compound; space group; case; theory; surface energy of the most stable (20−1) termination [J/m2]; electron work function ϕ of the (20−1) facet in its energetically favoured termination [eV]
Ti8C4O3; C2/m; face: (2 0 -1); r2SCAN; 1.28; 2.47